Simulation summary

optB88-vdW//rev-vdW-DF2 predicts that the reaction CH3CH* + O* → CH2CH* + OH* on Rh(100) (remark: the same calculation in rev-vdW-DF2 missed its lab check; a lower path, on which other bonds change too, may exist) has an activation energy E_a (reference: reactants adsorbed separately) of 1.09 eV.
r2SCAN+rVV10//rev-vdW-DF2 gives the reaction Ir(CH₂CHCH₂)₂* + O* → Ir(CH₂CHCH₂)(CH₂CHCH)* + OH* on the Ir(111) surface (remark: the same calculation in rev-vdW-DF2 missed its lab check) an activation energy E_a (reference: reactants adsorbed separately) of 1.22 eV.